{"compound": "As₃B₂Ga", "space_group": "Imm2, No. 44", "method": "r²SCAN", "atomic volume [A^3/atom]": 16.3}
{"compound": "InTi₃", "space_group": "I4/mmm, No. 139", "system": "+2% uniaxial strain along [001]", "method": "HSE", "atomic volume [A^3/atom]": 18.1}
{"compound": "Al₂As₃Ga", "space_group": "I4̄m2, No. 119", "system": "-1.2% biaxial strain in the (110) plane", "method": "r²SCAN", "atomic volume [A^3/atom]": 22.5}
{"compound": "AlAs₂In₅Sb₄", "space_group": "P3m1, No. 156", "method": "r²SCAN50", "atomic volume [A^3/atom]": 30.6}
{"compound": "Ca2BiSb2", "space_group": "Immm", "method": "HSE", "atomic volume [A^3/atom]": 30.4}
{"compound": "STe₄Zn₅", "space_group": "R3m, No. 160", "method": "HSE", "atomic volume [A^3/atom]": 27.1}
{"compound": "AuCaCsTe₂", "space_group": "Cmme, No. 67", "method": "r²SCAN", "atomic volume [A^3/atom]": 40.3}
{"compound": "CuNb₃Ru₄", "space_group": "I4/mmm, No. 139", "system": "-2.4% biaxial strain in the (001) plane", "method": "r²SCAN", "atomic volume [A^3/atom]": 14.7}
{"compound": "Fe2As2O7", "space_group": "C2/m", "method": "vdW-DF-cx", "atomic volume [A^3/atom]": 12.3}
{"compound": "Ga₂TaTi₄V", "space_group": "I4/mmm, No. 139", "system": "-1% biaxial strain in the (001) plane", "method": "SevenNet-l3i5 (machine-learned potential)", "remark": "doubtful: it relaxed to a cell whose proportions differ from the given one's by over 8%", "atomic volume [A^3/atom]": 16.1}
{"compound": "W3Rh2Pt", "space_group": "P3m1", "method": "HSE", "atomic volume [A^3/atom]": 15.0}
{"compound": "Ag₃F₇Ti", "space_group": "R3m, No. 160", "system": "-1% uniaxial strain along [11-20]", "method": "r²SCAN", "atomic volume [A^3/atom]": 13.2}
{"compound": "Nb₃S₁₀V", "space_group": "Pm, No. 6", "method": "rVV10", "atomic volume [A^3/atom]": 23.1}
{"compound": "Al₅As₄In₂P₃", "space_group": "R3m, No. 160", "method": "PET-OMAD-S (machine-learned potential)", "atomic volume [A^3/atom]": 23.2}
{"compound": "AuNiO₂", "space_group": "R3̄m, No. 166", "method": "HSE", "atomic volume [A^3/atom]": 11.5}
{"compound": "NaHfS2", "space_group": "R-3m", "method": "r²SCAN+SOC", "atomic volume [A^3/atom]": 19.3}